Simulation summary

## magnesia (#225), F_O-N_O associate
HSE06 results
remark: F_O–N_O(+4) may not be converged; shallow levels aren't counted
highest stable charge state: 4 e

## 4H-silicon carbide, pair made of antisite carbon on the silicon sublattice and a substitutional vanadium impurity at the silicon site
HSE06 results
remark: shallow levels aren't counted
highest stable charge state: 1 e
minimum stable charge: -1 e

## zircon (ZrSiO4), point defect V_O
HSE06 results
remark: shallow levels aren't counted
highest stable charge state: 2 e
minimum stable charge: -2 e

## diamond cubic Si (Fd-3m), Se on Si's site next to Sn on Si's site
HSE06 results
remark: shallow levels aren't counted
highest stable charge state: 2 e
minimum stable charge: 0 e

## zinc-blende GaAs (F-43m), Cu on Ga's site next to Zn on Ga's site
HSE06 results
remark: shallow levels aren't counted
highest stable charge state: 0 e
minimum stable charge: -3 e

## IGZO (#10), N_O-Sn_Ga associate, modeled as an ordered alloy
HSE06 results
remark: the host may rearrange around N_O–Sn_Ga(+3); shallow levels aren't counted
highest stable charge state: 3 e

## β-gallium(III) oxide (#12), H_i-O_i associate
HSE06 results
remark: shallow levels aren't counted
highest stable charge state: 2 e
minimum stable charge: -1 e

## cubic diamond (carbon), Al_C-As_C associate
HSE06 results
remark: shallow levels aren't counted
highest stable charge state: 2 e
minimum stable charge: 0 e

## zinc-blende gallium(III) phosphide (#216), O_P-S_P associate
HSE06 results
remark: shallow levels aren't counted
highest stable charge state: 2 e

## HfZrO4 (Pc), Ga on Hf's site next to a vacancy of O, an ordered alloy
HSE06 results
remark: shallow levels aren't counted
highest stable charge state: 2 e
minimum stable charge: -3 e

## rutile (titania), Al_Ti-F_O associate
HSE06 results
remark: sensitive to the host's soft mode; shallow levels aren't counted
highest stable charge state: 1 e
minimum stable charge: -1 e

## cubic indium(III) phosphide (#216), Si_In-V_In associate
HSE06 results
remark: Si_In–v_In(+1) can rearrange into a lower defect; the host may rearrange around Si_In–v_In(+1); Si_In–v_In can rearrange into a lower defect; shallow levels aren't counted
highest stable charge state: 1 e